First-principles data

compound; symmetry; system; functional; remark; result
diamond cubic silicon; -; divacancy (V2), μ_tot(q = 0) = 0 μB, μ_tot(q = -1) = 1 μB; HSE06 + one-dimensional multiphonon theory; "may be a broken-symmetry spin state; the spin is unsure; from an extrapolated curve; such values missed their lab check badly, and real capture can be far faster"; "electron capture cross-section σ_n at 300 K via direct multiphonon emission, defect charge q = 0 before capture 9.2e-16 cm²; electron capture cross-section σ_n at 150 K via direct multiphonon emission, defect charge q = 0 before capture 3.2e-16 cm²; electron capture cross-section σ_n at 450 K via direct multiphonon emission, defect charge q = 0 before capture 1.4e-15 cm²; C_n (300 K, direct multiphonon capture, defect charge q = 0 before capture) 1.9e-08 cm³/s; E_σ for electron capture near 300 K, initial charge state q = 0 0.03 eV"
monoclinic hafnium oxide; -; vacant Hf site, net magnetization 0 μB (q = -2), 1 μB (q = -3), metastable geometry for q = -2; HISS + one-dimensional multiphonon theory with HSE06 coupling; "one charge is never the lowest (negative U); a lower electronic state was found; the carrier changes its orbital on the way; one vibration describes it poorly; the host also self-traps holes; other routes probably dominate; such values missed their lab check badly, and real capture can be far faster"; hole capture cross section by direct multiphonon emission at 300 K for the defect in charge state -3 1.3e-17 cm²
4H-SiC; P63mc; S on Si's site, on the quasi-cubic site of Si, net spin 0 μB at charge +2 and 1 μB at charge +1; r2SCAN + one-dimensional multiphonon theory with HSE06 coupling; "the same atoms are lower as another defect; the carrier changes its orbital on the way; such values missed their lab check badly, and real capture can be far faster"; hole capture cross section by direct multiphonon emission at 300 K for the defect in charge state +1 2.7e-19 cm²
beta-silicon nitride; -; As incorporated on the Si sublattice, μ_tot(q = -2) = 1 μB, μ_tot(q = -3) = 0 μB; DD-r2SCAN + one-dimensional multiphonon theory with HSE06 coupling; "it has rearranged away from the named sites; one charge is never the lowest (negative U); other routes probably dominate; the repulsion is overstated; such values missed their lab check badly, and real capture can be far faster"; electron capture cross-section σ_n at 300 K via direct multiphonon emission, defect charge q = -2 before capture 6.4e-22 cm²
wurtzite gallium nitride; -; Pd incorporated on the Ga sublattice, μ_tot(q = 0) = 3 μB, μ_tot(q = -1) = 2 μB; HISS + one-dimensional multiphonon theory with HSE06 coupling; "other routes probably dominate; such values missed their lab check badly, and real capture can be far faster"; hole capture cross section by direct multiphonon emission at 300 K for the defect in charge state -1 3.8e-24 cm²
α-quartz silica; -; interstitial H, μ_tot(q = 0) = 1 μB, μ_tot(q = -1) = 0 μB; HISS + one-dimensional multiphonon theory with HSE06 coupling; "one charge is never the lowest (negative U); one vibration describes it poorly; near or past the s-wave limit, so it only shows fast capture; depends on where the coupling is taken; such values missed their lab check badly, and real capture can be far faster"; electron capture cross-section σ_n at 300 K via direct multiphonon emission, defect charge q = 0 before capture 1.9e-14 cm²
InGaZnO4; P2/m; W on In's site, with its cations ordered, on the In site with 6 O neighbours at a mean 2.19 Å, net spin 0 μB at charge +3 and 1 μB at charge +2; r2SCAN + one-dimensional multiphonon theory with HSE06 coupling; "other routes probably dominate; the repulsion is overstated; such values missed their lab check badly, and real capture can be far faster"; hole capture cross section by direct multiphonon emission at 300 K for the defect in charge state +2 3.1e-22 cm²